Simulation summary

A nanosheet of SbGaSe2S was studied in DFT (LDA), where its calculated band gap equals 0.6 eV.
Within DFT-PBEsol, orthorhombic MgGeAsP (I212121, No. 24) (1:1 superlattice) (remark: doubtful) is found to have a mean electron mass of 0.15 m_e.
A nanosheet of TaS2 was studied in DFT-r2SCAN, where its work function equals 5.1 eV.
A sheet of Sb2SSeTe was studied in PBEsol+D3(BJ), where its calculated smallest direct gap equals 1.078 eV.